Calculated properties

Calculations on one Cl atom replacing one O atom in amorphous In-Ga oxide (In:Ga atomic ratio 1:1) (charge -1, as a chloride ion, with two electrons trapped near it, with Cl bonded to In at 2.44 Å, Ga at 2.48 Å, Ga at 2.51 Å, In at 2.85 Å) with DFT-r2SCAN (remark: a learned potential made the glass; in a larger cell the conduction band may take its electrons) yield a highest harmonic wavenumber of the defect's atoms, with the host held of 298 cm-1 and a Bader charge of that Cl of -0.66 e.

Calculations on interstitial O in amorphous InGaZnO4 (cooled at 3 K/ps) (charge -2, as an oxide ion, with O bonded to In at 2.11 Å, Ga at 2.14 Å, In at 2.23 Å, In at 2.32 Å) with DFT-r2SCAN (remark: a learned potential made the glass) yield a highest harmonic wavenumber of the defect's atoms, with the host held of 526 cm-1 and a Bader charge of that O of -1.28 e.

Calculations on O_i defect in amorphous In-Ga-Zn oxide, cation ratio In:Ga:Zn = 2:1:1 (charge -2, as an oxide ion, with O bonded to Zn at 2.02 Å, Ga at 2.04 Å, In at 2.12 Å, In at 2.44 Å) with DFT-r2SCAN (remark: a learned potential made the glass) yield a highest harmonic wavenumber of the defect's atoms, with the host held of 554 cm-1 and a Bader charge of that O of -1.33 e.

With DFT-r2SCAN, we obtain for Cl_i defect in amorphous In-Ga-Zn oxide, cation ratio In:Ga:Zn = 1:1:2 (charge -1, as a chloride ion, with Cl bonded to Ga at 2.61 Å, In at 2.62 Å, In at 2.70 Å) (remark: a learned potential made the glass) a highest harmonic wavenumber of the defect's atoms, with the host held of 220 cm-1 and a Bader charge of that Cl of -0.67 e.

Calculations on one added water molecule (whole or as two hydroxyls) in amorphous In-Zn oxide (In:Zn = 1:3) (charge 0, as two hydroxyls, with O bonded to Zn at 1.95 Å, In at 2.12 Å, and O bonded to Zn at 1.94 Å, Zn at 2.03 Å, In at 2.24 Å) with DFT-r2SCAN (remark: a learned potential made the glass) yield a highest harmonic wavenumber of the defect's atoms, with the host held of 3173 cm-1 and a mean Bader charge of that O of -1.30 e.

With DFT-r2SCAN, we obtain for F on O's site in amorphous Ga-Zn oxide (Ga:Zn = 2:1) (charge -1, as a fluoride ion, with two electrons trapped near it, with F bonded to Ga at 1.94 Å, Ga at 2.04 Å) (remark: a learned potential made the glass) a highest harmonic wavenumber of the defect's atoms, with the host held of 414 cm-1 and a Bader charge of that F of -0.80 e.

With DFT-r2SCAN, we obtain for Cl_O in amorphous In-Ga-Zn-O (In:Ga:Zn = 5:1:3) (charge -1, as a chloride ion, with two electrons trapped near it, with Cl bonded to In at 2.45 Å, Zn at 2.52 Å, In at 2.77 Å) (remark: a learned potential made the glass; in a larger cell the conduction band may take its electrons) a highest harmonic wavenumber of the defect's atoms, with the host held of 287 cm-1 and a Bader charge of that Cl of -0.64 e.

With DFT-r2SCAN, we obtain for F_O in amorphous In-Ga-Zn-O (In:Ga:Zn = 5:1:6) (charge +1, as a fluoride ion, with F bonded to In at 2.04 Å, In at 2.35 Å, In at 2.41 Å, In at 2.54 Å) (remark: a learned potential made the glass) a highest harmonic wavenumber of the defect's atoms, with the host held of 476 cm-1 and a Bader charge of that F of -0.80 e.

With DFT-r2SCAN, we obtain for F_i in a-Ga-Zn-O (Ga:Zn = 1:5) (Q = -1, fluoride ion, CN = 2, r(Zn–F) = 1.98/2.08 Å) (remark: a learned potential made the glass) a highest harmonic wavenumber of the defect's atoms, with the host held of 378 cm-1 and a Bader charge of that F of -0.80 e.

With DFT-r2SCAN, we obtain for F_O in amorphous In-Ga-Zn-O (In:Ga:Zn = 4:1:1) (charge state +1, fluoride ion, F–In bond lengths 2.08, 2.28 and 2.61 Å) (remark: a learned potential made the glass) a highest harmonic wavenumber of the defect's atoms, with the host held of 442 cm-1 and a Bader charge of that F of -0.80 e.

With DFT-r2SCAN, we obtain for N on O's site in amorphous Ga-Zn oxide (Ga:Zn = 1:2) (charge -1, as a nitride ion, with N bonded to Ga at 1.88 Å, Zn at 1.96 Å, Zn at 2.00 Å, Zn at 2.01 Å) (remark: a learned potential made the glass) a highest harmonic wavenumber of the defect's atoms, with the host held of 696 cm-1 and a Bader charge of that N of -1.52 e.

Calculations on F_O in amorphous In-Ga-Zn-O (In:Ga:Zn = 1:4:1) (charge -1, as a fluoride ion, with two electrons trapped near it, with F bonded to Ga at 1.92 Å, Zn at 2.08 Å) with DFT-r2SCAN (remark: a learned potential made the glass; the ion has left its site, so it's more like an interstitial near a neutral vacancy) yield a highest harmonic wavenumber of the defect's atoms, with the host held of 415 cm-1 and a Bader charge of that F of -0.80 e.